Calculated properties

Calculations on AcAlO<sub>3</sub> [Pm-3m] with a calculation of effective masses (r2SCAN on HSE06's structure, without spin-orbit coupling) yield a smallest principal value of the conduction-band effective mass tensor of 0.45 m0, a m*<sub>e</sub> along the heaviest axis of 0.45 m0, an electron DOS mass of 0.71 m0, an energy of the next band above the CBM at the same k-point, relative to the CBM of 0.00 eV, a minimum energy separation to the next conduction band for states near the CBM of 0.00 eV and a splitting between the spin-up and spin-down conduction band minima of 0.00 eV.
With r2SCAN, we obtain for Ag<sub>8</sub>Ge<sub>4</sub>TeSe<sub>4</sub>S<sub>7</sub> [P1] a smallest principal value of the conduction-band effective mass tensor of 0.12 m0, a m*<sub>e</sub> along the heaviest axis of 0.21 m0, an energy of the next band above the CBM at the same k-point, relative to the CBM of 0.89 eV, a minimum energy separation to the next conduction band for states near the CBM of 0.77 eV, a splitting between the spin-up and spin-down conduction band minima of 0.00 eV and a hole effective mass in the lightest direction of 1.03 m0.